Calculated properties

Task: estimate the r2SCAN shifted to the HSE06 gap result for trigonal GaMnCs2H6 (P-3m1, trigonal).
Answer: onset of direct absorption at 1 per μm 3.13 eV, calculated onset above band gap 0.14 eV, onset of direct absorption at 10 per μm 3.52 eV, direct absorption at 589 nm 0.00 per μm and efficiency of an ideal solar cell 0.5 μm thick by direct absorption 3.2 %